First-principles data

- LiZnP (space group F-43m), +1.5% uniaxial strain along [110]: SCAN effective mass of electrons 0.33 mₑ
- TiFeTe (space group F-43m): r²SCAN effective mass of electrons 0.68 mₑ
- PbZn5SeTe5 (space group P3m1): GLLB-SC effective mass of electrons 0.24 mₑ
- SrAl2HfO6 (space group P4/mmm), at 6 GPa: GGA-PBE effective mass of electrons 0.58 mₑ
- ordered Mg0.25Zn0.75O (space group Pmm2), +1.6% uniaxial strain along [100]: PBE+U effective mass of electrons 0.25 mₑ
- h-BN (space group P6_3/mmc), +0.75% shear strain between [11-20] and [1-100]: rev-vdW-DF2 effective mass of electrons 0.52 mₑ
- Sc2InN3 (space group P-3m1), -1% biaxial strain in the (10-10) plane: GGA-PBEsol (remark: doubtful) effective mass of electrons 0.51 mₑ
- AlF3 (space group Pm-3m), +1% biaxial strain in the (001) plane: r2SCAN+D3(BJ) effective mass of electrons 0.55 mₑ
- Sb2AsPO8, 2D slab: r²SCAN effective mass of electrons 1.01 mₑ
- BaPbZr2O6 (space group Amm2), +1.5% biaxial strain in the (001) plane: GGA-PBEsol effective mass of electrons 0.82 mₑ
- CaSn2ZnO4 (space group P4mm): DFT-LDA effective mass of electrons 0.61 mₑ
- 27R-SiC, +1.6% uniaxial strain along [11-20]: GFN1-xTB (tight binding) effective mass of electrons 0.58 mₑ; vs experiment: unstrained SiC (α, wurtzite, P63mc): electron mass 0.6 m_e
- SnGeO3 (space group C2/m), +0.75% biaxial strain in the (001) plane: r2SCAN+rVV10 effective mass of electrons 0.34 mₑ
- Ga2CS (space group P3m1): revTPSS effective mass of electrons 0.39 mₑ
- GaB2N2P (space group P3m1), at 16 GPa: GLLB-SC effective mass of electrons 0.44 mₑ
- Ga2PAs (space group P3m1), +4.5% shear strain between [11-20] and [1-100]: PBEsol+D3 effective mass of electrons 0.15 mₑ